{"compound": "rhombohedral Sb2Se3", "space_group": "R-3m", "system": "neutral Se vacancy (3-fold site), 35-atom cell, Sb-rich", "method": "PET-OMAD-S+D3(BJ) (machine-learned potential)", "defect formation energy [eV]": 1.09}
{"compound": "WRuO4", "space_group": "Cmmm", "system": "(010) surface, 10.3 Å film", "method": "PBEsol", "E_surf [J/m²]": 1.20}
{"compound": "Mn3PtNi8", "space_group": "P4/mmm", "method": "vdW-DF2", "density of states within about 0.4 eV of the Fermi energy [states/eV per atom]": 0.941, "spin polarization ratio near the Fermi energy [%]": -6.04, "largest atomic spin magnetic moment [Bohr magnetons]": 3.329}
{"compound": "Fe6PtPd", "space_group": "P4/mmm", "system": "Ru substituting for Fe (next to 8 Fe and 4 Pt), 8.33% Ru", "method": "PBEsol", "density of states within about 0.4 eV of the Fermi energy [states/eV per atom]": 1.187, "spin polarization ratio near the Fermi energy [%]": -26.18, "total spin moment m_s of the cell [Bohr magnetons]": 29.12, "largest atomic spin magnetic moment [Bohr magnetons]": 2.682}
{"compound": "SnGeSeTe", "space_group": "Pm", "method": "rev-vdW-DF2", "remark": "doubtful: the gap is so narrow that the bands may be inverted", "directional harmonic mean hole mass ⟨1/m_h*⟩⁻¹ [mₑ]": 0.223}
{"compound": "LaPt2GeSi", "space_group": "P4/nmm", "method": "PET-MAD-S 1.6 (machine-learned potential)", "arithmetic mean of the Voigt and Reuss shear moduli [GPa]": 36.67, "Young's modulus (Voigt–Reuss–Hill average) [GPa]": 99.69, "elastic stiffness constant C11 [GPa]": 182.5, "elastic stiffness constant C12 [GPa]": 66.12, "elastic stiffness constant C13 [GPa]": 95.99, "elastic stiffness constant C33 [GPa]": 184.8}
{"compound": "lithium aluminum oxide", "space_group": "P4_12_12", "system": "Al_{Li}^0, 32-atom host supercell, chemical potentials taken from the elemental phases", "method": "RPBE+D3", "remark": "doubtful: it includes the strain energy of another functional's geometry", "defect formation energy [eV]": 4.25}
{"compound": "rubidium tetrahydroborate", "system": "(001)-oriented film, approximately 10 Å thick, indexed in the unit cell of the ordered structure", "method": "optB88-vdW", "ionization energy [eV]": 6.65}